Simulation summary

When Sn₂GeS₄ (space group Cm) is calculated with r2SCAN+rVV10, the distance to the next valence band is 1.68 eV.